Computed values

Crystal & System & Theory & Remark & Result \\
\hline
Si(100)-(2×1), with one H on each dimer atom & reaction [C4H9O3P]H* + MoCl5 → [C4H9O3P]MoCl4* + HCl at a full inhibitor layer of butylphosphonic acid (bound by BuPO3H2 + H* → PC4H10O3* + H2; 5.1 per nm²), less one molecule per cell,, 1.18 nm² cell & rev-vdW-DF2//r²SCAN+rVV10 & not checked against measurements & reaction energy from the separated reactants to the separated products 0.42 eV \\
the reaction HI* + F* → HF* + I* on Ru(0001) & - & r²SCAN+rVV10//rev-vdW-DF2 & not checked against measurements & surface reaction energy ΔE, each adsorbate in its own cell -1.69 eV \\
reaction AlH2(Cp)* → AlH2* + (Cp)* on Al-terminated Al3Ti(110) & - & RPBE//rev-vdW-DF2 & this method puts whole depositions too far uphill & surface reaction energy ΔE, each adsorbate in its own cell 0.45 eV \\
a-HfO2 with a surface OH coverage of 6.7 per nm² & reaction O-H* + Ru(EtCp)2 → O-Ru(EtCp)* + EtCpH (Ru(EtCp)2 = bis(ethylcyclopentadienyl)ruthenium) at a full inhibitor layer of trimethoxy(propyl)silane (bound by Si(nPr)(OMe)3 + H* → SiC5H13O2* + CH4O; 2.5 per nm²), less one molecule per cell,, slab cell with a surface area of 1.19 nm² & r²SCAN+rVV10 & not checked against measurements; a surface atom is drawn up, over an unknown barrier; one patch of a glass that a learned potential made; the separated products may be too high & reaction energy from the separated reactants to the separated products 3.15 eV \\